First-principles data

r2SCAN+U predicts that trigonal CuMn$_2$O$_6$ [P$\bar{3}$1m] has an absorption of a small sphere in water (400 to 700 nm) of 13 μm²/μm³ and an absorption of a small sphere in water (700 to 1350 nm) of 6.4 μm²/μm³. DFT (r2SCAN) gives Fe2Ni3Rh4 [C2/m] a states at the Fermi level per eV per atom of its element (Fe 3d) of 0.54, a states at the Fermi level per eV per atom of its element (Ni 3d) of 0.84 and a states at the Fermi level per eV per atom of its element (Rh 4d) of 0.89. r2SCAN shifted to the HSE06 gap gives rhombohedral AgO$_8$S$_2$Sb [R$\bar{3}$] a refractive index at long wavelengths of 1.90, an electronic permittivity of 3.61, a refractive index at 589 nm of 1.94, a birefringence at long wavelengths of 0.022, a birefringence at 589 nm of 0.023 and a Abbe number of 30. DFT (r2SCAN) predicts that tetragonal AlCo$_2$Zn [P4/mmm] has a states at the Fermi level of 0.54 per eV per atom. DFT (r2SCAN) predicts that NiRh2Ir [P4mm] has a states at Fermi level with spin-orbit coupling of 1.07 per eV per atom and a cohesive energy with spin-orbit coupling of 5.35 eV/atom. DFT (r2SCAN) predicts that BaZrSi2O7 [C2] has an electrons per atom (filled shells, O 2p) of 5.1 and a band centre from the valence band top (filled shells, O 2p) of -2.36 eV. DFT (r2SCAN) predicts that monoclinic Cs$_2$H$_3$O$_8$PSe [P2$_1$/c] has an electrons per atom (filled shells, Se 4p) of 1.4, a band centre from the valence band top (filled shells, Se 4p) of -4.62 eV, an electrons per atom (filled shells, O 2p) of 5.0 and a band centre from the valence band top (filled shells, O 2p) of -2.21 eV. DFT (r2SCAN) predicts that Y3Mg3Ag2Zn [P-62m] has an electrons per atom (filled shells, Y 4d) of 2.3, a band centre from the Fermi level (filled shells, Y 4d) of -1.54 eV, an electrons per atom (filled shells, Ag 4d) of 9.7, a band centre from the Fermi level (filled shells, Ag 4d) of -5.32 eV, an electrons per atom (filled shells, Zn 3d) of 10 and a band centre from the Fermi level (filled shells, Zn 3d) of -7.41 eV. DFT (r2SCAN) predicts that tetragonal Ag$_2$La$_2$Mg [P4/mbm] has a mean Bader charge (La) of 1.31 e, a mean Bader charge (Mg) of 0.56 e and a mean Bader charge (Ag) of -1.59 e. hybrid DFT (HSE06) gives orthorhombic AsS$_2$Y$_3$ [Immm] a calculated band gap of 0.00 eV. DFT (r2SCAN) gives trigonal Al$_3$Fe$_8$Hf [P3m1] a formation energy of -0.12 eV/atom. hybrid DFT (HSE06) gives orthorhombic CuS$_4$SbSn [Imma] a calculated band gap of 0.00 eV. DFT (r2SCAN) predicts that trigonal Pd$_2$SbTe$_3$ [P$\bar{3}$m1] has a colour CIELAB (L*) of 87, a colour CIELAB (a*) of 1, a colour CIELAB (b*) of -1 and a colour CIELAB (C*) of 1. r2SCAN+rVV10 gives tetragonal Mg$_2$NaP$_2$Rb [P4mm] a formation energy of -0.74 eV/atom. DFT (r2SCAN) predicts that orthorhombic PtSc$_2$Y [Cmcm] has a states at Fermi level with spin-orbit coupling of 1.30 per eV per atom and a cohesive energy with spin-orbit coupling of 5.06 eV/atom. DFT (r2SCAN) predicts that Ca5Ag2Sn [I4/mcm] has a permittivity at 633 nm (ε1) of -7.6 and a permittivity at 633 nm (ε2) of 14. r2SCAN+rVV10 predicts that monoclinic S$_5$SeTa$_2$W [Cm] has a plasma frequency of 2.81 eV, a rms Fermi velocity of 3.38 ×10⁵ m/s, a resistivity times mean free path of 21.4 ×10⁻¹⁶ Ω m², a lowest plasma frequency of 0.43 eV, a highest plasma frequency of 3.49 eV and a resistivity times mean free path along best axis of 14.1 ×10⁻¹⁶ Ω m². hybrid DFT (HSE06) gives triclinic Al$_3$Ba$_4$F$_4$O$_{20}$P$_4$Ti [P$\bar{1}$] a calculated least direct gap of 0.70 eV. GW (G0W0@r2SCAN) predicts that orthorhombic MgMoTeO$_6$ (magnesium telluromolybdate) [P2$_1$2$_1$2] has a calculated band gap of 5.01 eV. DFT (r2SCAN) gives tetragonal As$_2$CoRuSr [I$\bar{4}$m2] a mean Bader charge (Sr) of 1.43 e, a mean Bader charge (Co) of 0.09 e, a mean Bader charge (Ru) of -0.24 e and a mean Bader charge (As) of -0.64 e. DFT (r2SCAN) predicts that orthorhombic LaNiSn$_2$ [Cmcm] has an absorption of a small sphere in water (400 to 700 nm) of 15 μm²/μm³ and an absorption of a small sphere in water (700 to 1350 nm) of 6.5 μm²/μm³. DFT (r2SCAN) gives monoclinic MoPd$_6$Pt$_2$ [C2/m] an electrons per atom (filled shells, Mo 4d) of 4.9, a band centre from the Fermi level (filled shells, Mo 4d) of -3.41 eV, an electrons per atom (filled shells, Pd 4d) of 9.2, a band centre from the Fermi level (filled shells, Pd 4d) of -2.93 eV, an electrons per atom (filled shells, Pt 5d) of 8.9 and a band centre from the Fermi level (filled shells, Pt 5d) of -3.44 eV. DFT (r2SCAN) predicts that orthorhombic CaIrMg$_2$ [Pnma] has a formation energy of -0.39 eV/atom. DFT (r2SCAN) gives cubic BaBiO$_6$SbSr [F$\bar{4}$3m] an electron density of states mass of 0.86 m_e, an effective density of conduction states at 300 K of 2e+19 per cm³, a distance to the next conduction band of 2.42 eV, a hole mass of 0.66 m_e, a hole density of states mass of 2.5 m_e and an effective density of valence states at 300 K of 1e+20 per cm³.